HSE06 gives neutral C at an interstitial site in Y₆GaAs₂Se₃ (space group C2/m) (36-atom supercell) a density of states within about 0.4 eV of the Fermi level of 0.205 states/eV per atom.

HSE06 gives Hf substituting for Ti in Ti2Rh4Ni2B (space group I4/mmm) (1 in 8) a substitution energy of -0.77 eV.

PET-MAD-S 1.6 (machine-learned potential) gives Ti4IrAu (space group P4/mmm) (remark: without LO-TO splitting) a highest zone-center phonon of 329 cm⁻¹.

r2SCAN+SOC gives the Pt₆Cu₅Sb (001) surface (space group Immm) (17.8 Å thick layer) a density of states within about 0.2 eV of the Fermi level of 0.438 states/eV per atom.

HISS gives the (100) surface of Zr2PtGa2 (space group P4/mbm) (6.5 Å film) a calculated band gap of 0.00 eV.

BLYP gives WTi₂IrO₈ (space group Cmm2) a density of states within about 0.4 eV of the Fermi level of 0.262 states/eV per atom.

HSE06 predicts that the (010) surface of MgMnZn6 (space group Amm2) (4.1 Å film) (remark: doubtful: it includes the strain energy of another functional's geometry) has a surface energy of 1.05 J/m².

HSE06 gives the (11-20) surface of Co2PtTe6 (space group P-31m) (6.7 Å film) a work function of 5.25 eV.

HSE06 predicts that the VRh₃ (0001) surface (space group P6₃/mmc) (10.7 Å thick layer) (remark: doubtful: it includes the strain energy of another functional's geometry) has a surface energy of 2.59 J/m².

rMS-RPBEl predicts that an As dopant on a Te site in Ag₂ZnGeTe₄ (space group I4̄) (1-in-16 replacement) (remark: doubtful: it includes the strain energy of another functional's geometry) has a substitution energy of 0.88 eV.

r²SCAN gives the Pb₄STe₃ (100) surface (space group C2/m) (7.3 Å thick layer) an ionization energy of 5.19 eV.

HSE06 predicts that Ge substituting for Si in CaAlSi (space group I41md) (1 in 10) has a substitution energy of -0.23 eV.

MACE-MPA-0 (machine-learned potential) predicts that Fe₂Pt₂Ni₃ (space group C2/m) has a shear modulus (Hill average) of 82.17 GPa, a Young's modulus (Hill average) of 217.0 GPa, a Poisson's ratio (Hill average) of 0.320, a longitudinal speed of sound in a polycrystal of 4.975 km/s, a transverse speed of sound in a polycrystal of 2.558 km/s and an elastic Debye temperature of 364.5 K.

r²SCAN predicts that Ti₂FeAl₃ (space group P6₃/mmc) has a density of states within about 0.4 eV of the Fermi level of 0.758 states/eV per atom, a spin polarisation near the Fermi level of -0.49 % and a largest spin moment on one atom of 1.957 μB.

HSE06 predicts that a Si dopant on a P site in ScAgP₂O₇ (space group C2) (1-in-6 replacement) (remark: doubtful: it includes the strain energy of another functional's geometry) has a substitution energy of 0.74 eV.

HSE06 predicts that the LaScAl₂ (110) surface (space group P4/mmm) (10.0 Å thick layer) has a work function of 2.94 eV.

SOGGA predicts that a neutral missing Ge atom (9-fold site) in BaRh₆Ge₄ (space group P6̄m2) (relative to the pure elements, supercell of 33 atoms) (remark: doubtful: it includes the strain energy of another functional's geometry) has a formation energy of 5.18 eV.

r2SCAN+rVV10 gives the Sc₂HfNiCu₂Al₃ (010) surface (space group Amm2) (6.0 Å thick layer) a surface energy of 2.09 J/m².

TPSS gives Y2Cu2Te (space group P-6m2) a density of states within about 0.4 eV of the Fermi level of 0.619 states/eV per atom.

HSE06 predicts that a Co dopant on a Si site in reidite (ZrSiO₄) (1-in-4 replacement) has a lattice constant a of 4.778 Å, a lattice constant c of 10.49 Å, a mean distance from the doped site to its 4 nearest neighbours of 1.781 Å and a change in volume per atom of 2.073 %.

r²SCAN gives the V₄AgTe₈ (001) surface (space group F4̄3m) (5.4 Å thick layer) a density of states within about 0.2 eV of the Fermi level of 0.657 states/eV per atom, a spin polarisation near the Fermi level of 52.86 % and a largest spin moment on one atom of 1.952 μB.

PET-MAD-S 1.6 (machine-learned potential) predicts that BiMoN₃ (space group C2/c) has a volume of 16.4 Å³ per atom.

HSE06 predicts that SnAs₂Te₄ (space group C2/m) has a calculated band gap of 0.43 eV.

PET-OMat-S (machine-learned potential) gives the RhNiSi₄ (112̄0) surface (space group R3̄m) (5.8 Å thick layer) a surface energy of 1.25 J/m².

BEEF-vdW gives a S dopant on a C site (next to 6 Ti) in Ti₃NbC₂N₂ (space group R3m) (1-in-8 replacement) a density of states within about 0.4 eV of the Fermi level of 0.381 states/eV per atom.

r²SCAN gives a Sn dopant on an In site (site 2 of 4) in In₄GaAlSb₆ (space group P3m1) (25% Sn substitution) a lattice constant a of 4.584 Å, a lattice constant c of 22.40 Å, a mean distance from the doped site to its 4 nearest neighbours of 2.875 Å and a change in volume per atom of 2.418 %.

r2SCAN+rVV10 gives a neutral missing Se atom (site 1 of 4) in VMo₂NbSe₈ (space group P6̄m2) (36-atom supercell) a density of states within about 0.4 eV of the Fermi level of 0.345 states/eV per atom, a spin polarisation near the Fermi level of -0.16 %, a net spin moment of the cell of 3.04 μB and a largest spin moment on one atom of 1.140 μB.

r²SCAN gives MnPt₄CoNi₃ (space group Imm2) a mean distance from Co to its 12 nearest neighbours of 2.631 Å.

PBEsol gives a neutral missing F atom in KBPO₄F (space group Cc) (48-atom supercell) (remark: doubtful: the cell isn't fully relaxed) a calculated widest gap near the Fermi level of 3.597 eV and a calculated gap between filled and empty levels of 1.595 eV.

HSE12s predicts that the Ba₄BiI₅ (100) surface (space group Immm) (10.3 Å thick layer) has a calculated band gap of 1.31 eV.

SG4 predicts that the V₃WCr (110) surface (space group C2/m) (8.7 Å thick layer) has a density of states within about 0.2 eV of the Fermi level of 1.120 states/eV per atom.

r²SCAN predicts that Sn5Se5S (space group C2/m) has a formation energy of -0.38 eV per atom.